- CaLa2TiO6 [P21/c]: DFT (r2SCAN) (remark: doubtful) orientationally averaged effective hole mass (harmonic average) 3.123 m_e
- ordered In0.5Ga0.5N [P3m1]: DFT-PBEsol mean atomic volume 13 Å³ per atom
- Na9Pb4 [Cmcm]: DFT (r2SCAN) formation enthalpy -0.2 eV atom⁻¹ [measured: Na9Pb4 (P63/mmc): formation enthalpy = -272 kJ/mol (298 K)]
- iron digermanide (FeGe2) [Fmmm], +2% (001) biaxial strain, out-of-plane dimension fixed: DFT-PBEsol (remark: doubtful) strain energy per atom 11.47 meV atom⁻¹
- MnFe2PtNi8 [P4mm]: DFT (r2SCAN) magnetic moment 1.4 Bohr magnetons per atom
- HfTa2ZrSi4 [Pmm2], +3% (001) biaxial strain: SevenNet-l3i5 (machine-learned potential) (remark: doubtful: it relaxed to a cell whose proportions differ from the given one's by over 8%) mean atomic volume 18 Å³ per atom
- LaYAl2O6 [P4/mmm]: DFT-PBE lattice parameter a 5.327 Å, unit-cell edge length c 3.757 Å, volumetric mass density 5.884 g/cc, avg. NN distance rNN 2.035 Å
- GeSiO4 [P-421m]: LAK mean atomic volume 9 Å³ per atom
- spinel cobalt orthosilicate, +2.4% (110) biaxial strain: DFT-PBEsol volumetric mass density 5.193 g/cc, avg. NN distance rNN 1.781 Å, shortest Co–neighbor distance in the first coordination shell 2.062 Å, maximum first-shell bond length around cobalt 2.130 Å, out-of-plane strain ε⊥ for the (110) orientation -2.257 % [measured: unstrained Co2SiO4 (γ (spinel), Fd-3m): density = 5.173 g/cm³ (296 K, X-ray diffraction)]
- VZrPTe2, two-dimensional crystal: DFT (LDA) calculated VBM–CBM gap 0.2 eV
- GaAlNAs [P3m1]: DFT-PBE lattice parameter a 3.559 Å, unit-cell edge length c 6.048 Å, volumetric mass density 4.647 g/cc, avg. NN distance rNN 2.108 Å, shortest As–neighbor distance in the first coordination shell 2.347 Å, maximum first-shell bond length around arsenic 2.503 Å
- MgZnGe2O6 [Cm]: DFT-PBEsol calculated VBM–CBM gap 1.8 eV
- In2GaAs3 [P3m1]: HSEsol calculated minimum direct band gap 0.253 eV
- CoTiCu2 [Pmmm]: DFT-PBEsol Poisson's ratio (Hill) 0.360, longitudinal sound velocity vl (polycrystalline) 5.567 km/s, speed of sound (shear waves, polycrystal) 2.604 km/s, ΘD (elastic) 383.1 K
- Pd2NiCd [Pmm2], AFM stacking of FM (010) layers: DFT-PBE (remark: doubtful: it includes the strain energy of another functional's geometry) total energy minus that of the run with ferromagnetic starting moments 10.68 meV per Ni atom
- Pb2ScVO6 [P4/mmm]: DFT-PBE (remark: doubtful: it includes the strain energy of another functional's geometry) formation enthalpy -2.0 eV atom⁻¹
- cubic strontium manganite: DFT (LDA) (remark: not the ground state; doubtful) DOS within ~0.2 eV of EF 0.388 states/eV per atom, spin polarization near the Fermi level 80.59 %
- CdZnSiO4 [Pmma]: DFT-PBE (remark: without LO-TO splitting) highest Γ-point phonon frequency 875 cm⁻¹
- NbW3S8 [P-6m2], uniaxial strain ∥ [0001]: -1%: PBE+D3(BJ) DOS within ~0.4 eV of EF 0.187 states/eV per atom, strain energy per atom 0.500 meV atom⁻¹, applied uniaxial stress (σ > 0 for tension) -0.732 GPa
- Ta2Nb2TiMoN6 [P-6]: SevenNet-0 (machine-learned potential) (remark: without LO-TO splitting) highest Γ-point phonon frequency 566 cm⁻¹
- CsNaPb2Br6 [P4/mmm]: rSCAN (remark: doubtful: it includes the strain energy of another functional's geometry) formation enthalpy -1.4 eV atom⁻¹
- GeSb2Se4, two-dimensional crystal, under an in-plane biaxial strain of -1%: DFT (LDA) (remark: doubtful) IP 5.8 eV
- GaGe2SbTe5 [P3m1]: rev-vdW-DF2 mean atomic volume 28 Å³ per atom
- corundum-type In2O3 [R-3c]: DFT-PBEsol (remark: doubtful: it includes the strain energy of another functional's geometry) formation enthalpy -1.6 eV atom⁻¹ [measured: formation enthalpy = -925.92 kJ/mol, or -1.9193 eV/atom (α, 298 K)]